Simulation summary

As measured, GaN (P63mc) has a static permittivity of 8.9 (wurtzite, 298 K). wurtzite GaN [P63mc] was studied in DFT (PBEsol), where its ε(0) equals 10.5.
In experiments on unstrained BaB2TiO6 (R-3), the static permittivity is 11.5 (ceramic, microwave frequency). dolomite-type BaB2TiO6 [R-3] (+1% uniaxial strain along [0001]) was studied in DFT (PBEsol), where its ε(0) equals 18.0.
WMoS2Se2 [Cm] (+3.6% shear strain between [010] and [001]) was studied in r²SCAN+D3(BJ), where its ε(0) equals 12.3.
In the lab, TiO2 (P42/mnm) shows a static permittivity of 173 (rutile, single crystal, along the principal crystal axis). Within DFT (PBEsol), rutile titanium dioxide is found to have an ε(0) of 446.4.
Within r2SCAN meta-GGA, In2YN3 [P-3m1, no. 164] is found to have an ε(0) of 37.1.
Within PBE+D3(BJ), ordered Hf0.5Zr0.5S2 [P2/m, no. 10] (ε_biax = -1% in the (100) plane) (remark: doubtful) is found to have an ε(0) of 34.8.
When unstrained SiC (4H, P63mc) is measured, the static permittivity is 9.7 (300 K). 4H-silicon carbide [P63mc, no. 186] (ε = -3% along [0001], all other strain components zero) was studied in DFT (PBEsol), where its ε(0) equals 10.4.
As measured, SnO2 (cassiterite, P42/mnm) has a static permittivity of 14 (natural mineral grains). Within DFT (PBE), α-PbO2-type tin dioxide (remark: doubtful) is found to have an ε(0) of 13.3.